First-principles data

F/SiO2(101) (α-cristobalite, F coverage 4.9 nm⁻²), recoil ejection of O from the surface, kick along the outward normal to the O atom, which has 2 O-Si bonds to the surface and lies 1.42 Å below the highest atom, 1.63 nm² cell at 0 K by r2SCAN molecular dynamics (remark: not checked against measurements) -> outward kinetic energy left to the O once it has escaped (estimated after a recoil of 11.92 eV) 0.07 eV, outward kinetic energy left to the O once it has escaped (estimated after a recoil of 13.6 eV) 2.47 eV
fluorinated α-Al2O3(0001), with 15.3 bridging F per nm², recoil ejection of O from the surface, kick along the outward normal to the O atom, which has 4 O-Al bonds to the surface and lies 2.07 Å below the highest atom, 1.37 nm² cell at 0 K by r2SCAN molecular dynamics (remark: not checked against measurements) -> outward kinetic energy left to the O once it has escaped (estimated after a recoil of 23.24 eV) 0.58 eV